crystal, space group, system, theory, remark, result
Aurivillius-phase Bi2W2O9, "Pbcn, no. 60", "W monovacancy (V_{W}), growth conditions most conducive to defect formation", r2SCAN with HSE06 band edges, -, formation energy E_f of the defect with charge +1 for a Fermi level at the top of the valence band 6.38 eV; formation energy E_f of the defect with charge -1 for a Fermi level at the top of the valence band 8.56 eV; formation energy E_f of the defect with charge -3 for a Fermi level at the top of the valence band 12.35 eV
orthorhombic BaYCuTe2Se, "Cmcm, no. 63", N at the Te position (N_{Te}), HSE06, further charges may be stable, (0/−) level relative to the valence band maximum 0.11 eV; (0/−) level's depth below the conduction band minimum 1.17 eV
triclinic C14H13N5O5, "P-1, no. 2", "F at the O position (F_{O}), 2i, frac. coords. 0.34 0.68 0.61, atomic μ fixed by the host's decomposition phases", r2SCAN+rVV10 with HSE06 band edges, further charges may be stable, formation energy E_f of the defect with charge +1 for a Fermi level at the top of the valence band 0.06 eV
monoclinic CrO2F2, "P2_1/c, no. 14", mobile electrons, HSE06 + SOC, "The electrons are so heavy that they may hop rather than move in bands, which the calculation assumes", highest power factor normalised by the relaxation time at 600 K 13 ×10¹⁰ W/(m K² s)
orthorhombic CuPtRhS4, "Imma, no. 74", hole transport, HSE06 + SOC, -, Seebeck coefficient α for a doping density of 1e+18/cm³ at 900 K 614 μV K⁻¹; Seebeck coefficient α for a doping density of 1e+19/cm³ at 900 K 651 μV K⁻¹; Seebeck coefficient α for a doping density of 1e+20/cm³ at 900 K 455 μV K⁻¹; Seebeck coefficient α for a doping density of 1e+21/cm³ at 900 K 254 μV K⁻¹
monoclinic MgSO4·H2O, "C2/c, no. 15", "H monovacancy (V_{H}), growth conditions most conducive to defect formation", r2SCAN with HSE06 band edges, -, formation energy E_f of the defect with charge +2 for a Fermi level at the top of the valence band 2.16 eV; formation energy E_f of the defect with charge +1 for a Fermi level at the top of the valence band 1.46 eV
tetragonal Zr5Mn4Ir, "P4/mmm, no. 123", Mössbauer signal from 193Ir nuclei, r2SCAN, -, quadrupole splitting (QS) at the Ir site 0.26 mm/s; zz component of the Ir electric-field-gradient tensor in its principal axis system 1.71 ×10²¹ V/m²; quadrupole asymmetry parameter for iridium 0.00
Nb3SeI3Br3Cl, P3m1, -, r2SCAN+rVV10, -, formation energy relative to the convex hull 35 meV/atom
orthorhombic BaAu2SiTe4, "I222, no. 23", -, r2SCAN+rVV10, -, magnitude of the Au quadrupole coupling constant 474 MHz; highest Au NQR frequency 238 MHz
tetragonal Li2Hg2In, "P4/mbm, no. 127", -, r2SCAN, -, zz component of the Hg electric-field-gradient tensor in its principal axis system 10.8 ×10²¹ V/m²; quadrupole asymmetry parameter for mercury 0.78
"interface of Ge with Zn0.5Mg0.5S0.625Te0.375, coherently strained to (110)-oriented Ge", -, -, HSE06 + SOC, this method failed a lab check: barrier for electrons, conduction-band edge of the second layer above that of the first layer 0.301 eV
ZnInAlO4, Cmcm, "In on Al's site, in the growth that favours it most", r2SCAN with HSE06 band edges, -, formation energy E_f of the defect with charge 0 for a Fermi level at the top of the valence band 0.67 eV
orthorhombic TiW, "Amm2, no. 38", -, r2SCAN, -, lowest volume plasmon energy Ep 10.19 eV
hexagonal U2OsAl3, "P6_3/mmc, no. 194", -, r2SCAN, -, zz component of the Os electric-field-gradient tensor in its principal axis system 8.18 ×10²¹ V/m²; quadrupole asymmetry parameter for osmium 0.00; magnitude of the Os quadrupole coupling constant 170 MHz; highest Os NQR frequency 85.0 MHz
trigonal BaSrAg2As2, "P-3m1, no. 164", -, GW (G0W0 from HSE06), -, calculated bandgap 0.8 eV
Mo4Rh3Pt2, C2/m, -, r2SCAN, -, zz component of the Pt electric-field-gradient tensor in its principal axis system 1.67 ×10²¹ V/m²; quadrupole asymmetry parameter for platinum 1
La2CuGe6, Amm2, -, r2SCAN, -, daylight transmittance of a 10 nm film 25 %
PtS2(0001) on top of InN(0001)A, -, -, r2SCAN+rVV10, -, interface dipole potential 0.58 eV
orthorhombic TaMnCoIr, "Pmmm, no. 47", -, r2SCAN, -, zz component of the Ir electric-field-gradient tensor in its principal axis system 16.1 ×10²¹ V/m²; quadrupole asymmetry parameter for iridium 0.18; magnitude of the Ir quadrupole coupling constant 318 MHz; highest Ir NQR frequency 160 MHz
monoclinic KNa2HgF8, "P2/m, no. 10", -, r2SCAN shifted to the HSE06 gap, -, calculated energy difference ΔE (absorption onset minus band gap) 0.01 eV; optical absorption edge at 10 μm⁻¹ (direct transitions only) 2.68 eV; direct absorption coefficient at 589 nm 0.00 per μm; ideal solar cell efficiency for a 0.5 μm thick absorber with direct absorption only 4.2 %
P21/m V2O5(001) on I41/a BaAu2O4(100), -, -, r2SCAN+rVV10, -, smallest cross-interface atomic separation 2.10 angstrom
monoclinic ZnGeN2, "P2_1/c, no. 14", -, r2SCAN, -, polaron-renormalized hole effective mass 2.6 m0
orthorhombic Pd2AuAl2, "Cmc2_1, no. 36", -, r2SCAN, -, zz component of the Au electric-field-gradient tensor in its principal axis system 5.82 ×10²¹ V/m²; quadrupole asymmetry parameter for gold 0.26; magnitude of the Au quadrupole coupling constant 77.0 MHz; highest Au NQR frequency 39.0 MHz
tetragonal SrMnFeC2, "I-4m2, no. 119", -, r2SCAN + SOC, -, iron orbital moment m_orb for S ∥ c 0.008 μB; carbon orbital moment m_orb for S ∥ c 0.002 μB; orbital moment μL of Mn for spins parallel to the a axis 0.006 μB; orbital moment μL of Fe for spins parallel to the a axis 0.039 μB; orbital moment μL of C for spins parallel to the a axis 0.000 μB